Calculated properties

At the r2SCAN shifted to the HSE06 gap level, K₃In₃OsO₈ (space group R3̄m, rhombohedral) shows a computed absorption onset energy minus bandgap of 0.13 eV and a direct-transition absorption onset at α = 10 × 10⁴ cm⁻¹ of 4.10 eV. According to r2SCAN+rVV10, RbSrHgBr₅ (space group C2/c, monoclinic) has an electric field gradient Vzz at Hg of -10.1 ×10²¹ V/m², a (Vxx − Vyy)/Vzz at the Hg site of 0.36, an absolute value of the nuclear quadrupole coupling constant of mercury of 94.3 MHz and a highest Hg NQR frequency of 48.2 MHz. At the r²SCAN level, IrZn₄ (space group C2/c, monoclinic) shows an electric field gradient Vzz at Ir of 9.26 ×10²¹ V/m², a (Vxx − Vyy)/Vzz at the Ir site of 0.83, an absolute value of the nuclear quadrupole coupling constant of iridium of 183 MHz and a highest Ir NQR frequency of 101 MHz. According to r²SCAN, MgHfPt₂ (space group Fm3̄m, cubic) has an energy above the hull (EAH) of 14 meV per atom. According to r2SCAN+rVV10, the Mössbauer hyperfine parameters of 193Ir in Ca₂IrSi (space group R3m, rhombohedral) has a quadrupolar splitting for Ir of 2.68 mm/s, an electric field gradient Vzz at Ir of 17.3 ×10²¹ V/m² and a (Vxx − Vyy)/Vzz at the Ir site of 0.00. According to r2SCAN with spin–orbit coupling, SrMnC (space group P4/nmm, tetragonal) has a local orbital moment on Mn for spin quantisation along the a axis of 0.012 μB. According to r2SCAN with HSE06 band edges, the barium self-interstitial in BaBi₂O₆ (space group P3̄1m, trigonal) (in equilibrium with the competing phases the host would decompose into) (remark: further charges may be stable) has a defect formation energy with EF halfway between the VBM and CBM of 0.42 eV. According to r2SCAN with spin–orbit coupling, VCr₂Ir₅ (space group Immm, orthorhombic) has a μ_orb of V (spins ∥ b) of -0.013 μB. According to HSE06 with spin–orbit coupling, electrons in Sb2Se2S (space group R-3m) has a (S²σ/τ)_max at T = 900 K of 20 ×10¹⁰ W/(m K² s). At the r²SCAN level, BaMg₉Pt₂ (space group I4₁/amd, tetragonal) shows an electric field gradient Vzz at Pt of 6.91 ×10²¹ V/m² and a (Vxx − Vyy)/Vzz at the Pt site of 0.77. At the r2SCAN with HSE06 band edges level, a niobium dopant on a tungsten site in WO₃ (space group P2₁/c, monoclinic) (under the most favorable growth conditions for the defect) shows a defect formation energy with EF halfway between the VBM and CBM of 1.14 eV. At the r²SCAN level, η-Mo₆Ni₆C shows a redness (a*) of 4. According to r2SCAN+rVV10, K₆Au₂I₃Cl (space group C2/m, monoclinic) has an electric field gradient Vzz at Au of -3.06 ×10²¹ V/m², a (Vxx − Vyy)/Vzz at the Au site of 0.06, an absolute value of the nuclear quadrupole coupling constant of gold of 40.4 MHz and a highest Au NQR frequency of 20.2 MHz. At the r2SCAN with spin–orbit coupling level, MnTaS₄ (space group P2/m, monoclinic) shows a mL(Mn) with the spin axis along [1 0 −0.06] of -0.003 μB, a mL(Ta) with the spin axis along [1 0 −0.06] of -0.017 μB, a mL(Mn) with the spin axis along [0.38 0 1] of 0.003 μB and a mL(Ta) with the spin axis along [0.38 0 1] of -0.020 μB. At the r²SCAN level, AgMnPdO₄ (space group Imma, orthorhombic) shows a TN of 67 K, a magnetic ordering temperature in the mean-field approximation of 172 K, a Curie–Weiss temperature of -156 K, a bandwidth of spin-wave excitations of 26 meV, a maximum magnon velocity of 9.5 km s⁻¹ and a slowest spin-wave velocity vsw of 0.87 km s⁻¹. At the r2SCAN+rVV10 with HSE06 band edges level, a nitrogen dopant on a sulfur site in LiTlS (space group P4/nmm, tetragonal) shows a ZPL energy for electron capture by the 0 charge state of 0.83 eV, a dFC (electron capture, initial charge state 0) of 0.43 eV, a mean phonon energy of the q → q − 1 electron-capture transition with q = 0 of 35 meV, a Huang–Rhys factor S (lower bound, electron capture, q = 0) of 12.1, a classical nonradiative multiphonon (NMP) barrier for electron capture in charge state 0 of 0.09 eV and an emission peak energy for radiative electron capture in charge state 0 of 0.40 eV. According to r2SCAN+rVV10, Ca₃Ti₂O₇(100) deposited on Cu₃NbS₄(100) has a work per unit area to separate the interface into two free surfaces of 0.75 J/m2 and an interface dipole of -1.76 eV. At the r2SCAN+rVV10 level, RbAuSeS₂ (space group C2/c, monoclinic) shows an electric field gradient Vzz at Au of -54.7 ×10²¹ V/m² and a (Vxx − Vyy)/Vzz at the Au site of 0.05. According to HSE06 with spin–orbit coupling, hole-type charge carriers in BaSn₂S₃ (space group P2₁/m, monoclinic) has a Seebeck coefficient S at T = 600 K and doping concentration 1e+21 cm⁻³ of 31 uV/K. At the r²SCAN level, the Mössbauer hyperfine parameters of 193Ir in GaIrO₄ (space group P2₁/c, monoclinic) shows a quadrupolar splitting for Ir of 4.70 mm/s, an electric field gradient Vzz at Ir of 28.3 ×10²¹ V/m² and a (Vxx − Vyy)/Vzz at the Ir site of 0.69. According to r²SCAN, the Mössbauer hyperfine parameters of 197Au in La₂PdAuZn₄ (space group Amm2, orthorhombic) has a quadrupolar splitting for Au of 3.59 mm/s, an electric field gradient Vzz at Au of 33.5 ×10²¹ V/m² and a (Vxx − Vyy)/Vzz at the Au site of 0.26. According to r²SCAN, ScCo4Al3 (space group P4/mmm) (remark: The state that began with all its spins parallel has moments of quite other sizes, and lies 25 meV per spin above this order in r2SCAN, which is far less than in the model. So its spins don't follow the model, and none of these values can be relied on) has a TN of 194 K, a magnetic ordering temperature in the mean-field approximation of 274 K, a Curie–Weiss temperature of -405 K, a bandwidth of spin-wave excitations of 546 meV and a maximum magnon velocity of 250 km s⁻¹. At the r²SCAN level, CaZnO₂ (space group Pna2₁, orthorhombic) shows a root mean square displacement (RMSD) of Ca along the crystallographic a axis at 298 K of 0.098 Å, an rms displacement u_rms of Ca along [010] at T = 298 K of 0.099 Å, an rms vibrational amplitude of calcium in the c direction at 298 K of 0.135 Å, a root mean square displacement (RMSD) of Zn along the crystallographic a axis at 298 K of 0.097 Å, an rms displacement u_rms of Zn along [010] at T = 298 K of 0.091 Å and an rms vibrational amplitude of zinc in the c direction at 298 K of 0.104 Å. According to r²SCAN, the 193Ir Mössbauer spectrum of Y2IrPd3Ga4 (space group P-4m2) has a quadrupolar splitting for Ir of 0.55 mm/s, an electric field gradient Vzz at Ir of 3.55 ×10²¹ V/m² and a (Vxx − Vyy)/Vzz at the Ir site of 0.00. According to r²SCAN, a-Sc₀.₇La₀.₃O₁.₅ on 1L-WS₂ (remark: a learned potential made the glass; this method failed its lab check) has a gate insulator density ρ_ins of 4.489 g/cm^3 and an electronic contribution to the insulator's dielectric constant of 4.085. At the r2SCAN with spin–orbit coupling level, Mn2Pd9Zn (space group P4/mmm) shows an anisotropy constant K of -0.32 MJ/m³ and a magnetic anisotropy energy (MAE) of -0.18 meV per magnetic atom. According to r2SCAN+rVV10, Y₃Al₅O₁₂(110) deposited on PbS(110) has an interface dipole of -0.23 eV. According to r2SCAN+rVV10 with HSE06 band edges, the Cu₂O(110)/rhombohedral GeTe(112̄0) heterojunction (remark: this method missed its lab check) has a valence-band offset (Cu₂O minus GeTe) of -0.64 eV. At the r²SCAN level, Ag₄AuIn (space group Cmmm, orthorhombic) shows an electric field gradient Vzz at Au of -7.91 ×10²¹ V/m², a (Vxx − Vyy)/Vzz at the Au site of 0.06, an absolute value of the nuclear quadrupole coupling constant of gold of 105 MHz and a highest Au NQR frequency of 52.4 MHz. At the HSE level, NiAuI₄ (space group C2/m, monoclinic) shows a computed direct band gap of 0.90 eV. According to HSE, a vanadium dopant on a zinc site in Ca₃Cu₂Zn₂As₄ (space group P3̄m1, trigonal) has a (1−/0) thermodynamic transition level above the valence band edge of 0.51 eV and a (1−/0) thermodynamic transition level below the conduction band edge of 0.16 eV. According to r2SCAN with spin–orbit coupling, Ni14IrPt (space group Amm2) has a local orbital moment on Ir for spin quantisation along the a axis of 0.059 μB, a local orbital moment on Pt for spin quantisation along the a axis of 0.049 μB, a μ_orb of Ir (spins ∥ c) of 0.066 μB and a μ_orb of Pt (spins ∥ c) of 0.066 μB.